ScNaAs<sub>2</sub>O<sub>7</sub> [No. 5], (001)-plane biaxial strain: +1% by PET-OMAD-S (machine-learned potential) → E<sub>strained</sub> − E<sub>unstrained</sub> 1.054 meV atom⁻¹, average in-plane stress (tensile positive) 1.201 GPa
Ir<sub>4</sub>Zr<sub>4</sub>Si<sub>3</sub>Ge [No. 6], -4.5% uniaxial deformation along [100], cell otherwise fixed by MACE-MPA-0 (machine-learned potential) → E<sub>strained</sub> − E<sub>unstrained</sub> 31.53 meV atom⁻¹, uniaxial tensile stress (negative in compression) -14.16 GPa
InAl<sub>2</sub>Fe<sub>3</sub>Co<sub>6</sub> [No. 71], under uniaxial strain of -2.25% in the [100] direction by SevenNet-0 (machine-learned potential) → E<sub>strained</sub> − E<sub>unstrained</sub> 3.002 meV atom⁻¹, uniaxial tensile stress (negative in compression) -3.508 GPa
ordered Nb<sub>3</sub>Mo<sub>0.25</sub>W<sub>0.75</sub> [No. 139], (001)-plane biaxial strain: +1% by MACE-MPA-0 (machine-learned potential) → E<sub>strained</sub> − E<sub>unstrained</sub> 4.014 meV atom⁻¹, average in-plane stress (tensile positive) 3.599 GPa